We ran r²SCAN on a Ga atom (with a share of the trapped electrons; neighbours O at 1.94, 2.00, 2.01 and 2.25 Å; nearest metal Ga at 3.10 Å; 1.8 Å from the defect) at an O vacancy (charge 0; the missing O was bonded to 1 In, 1 Ga and 1 Zn; nearest metals Ga at 1.8 Å, In at 2.1 Å, Zn at 2.4 Å, Ga at 2.8 Å and Ga at 3.2 Å) in non-crystalline InGaZnO4 (remark: not checked against measurements; a learned potential made the glass; it may ionize in a larger cell; with the core hole its sign may differ) and found that its initial-state Ga 1s binding-energy shift (relative to its element's mean in the defect-free film) is 0.45 eV and its initial-state Ga 1s binding-energy shift (relative to the same atom without the defect) is 0.02 eV.